Simulation summary

At the transition-state theory on r²SCAN+rVV10 level, the reaction O-H* + Hf(NMe2)4 → O-Hf(NMe2)3* + HNMe2 (Hf(NMe2)4 = tetrakis(dimethylamido)hafnium) at a full inhibitor layer of trimethoxy(propyl)silane (bound by Si(nPr)(OMe)3 + H* → SiC5H13O2* + CH4O; 2.8 per nm²), less one molecule per cell, on a-SiO2 slab with 4.1 surface OH per nm² (surface cell area 1.45 nm², p = 10 Pa) (remark: not checked against measurements; one patch of a glass that a learned potential made; the slab has a lower form; with estimated vibrations) shows a Arrhenius activation energy of the reaction from the adsorbed state (250 °C) of 0.03 eV, a log10 of the prefactor of the reaction from the adsorbed state in s⁻¹ (250 °C) of 10.9, a log10 of the rate constant of the reaction from the adsorbed state in s⁻¹ (250 °C) of 10.6, a log10 of the reverse rate constant in s⁻¹ (250 °C) of 2.6, a Arrhenius activation energy of desorption of the gaseous product (250 °C) of 0.68 eV and a log10 of the prefactor of desorption of the gaseous product in s⁻¹ (250 °C) of 15.8.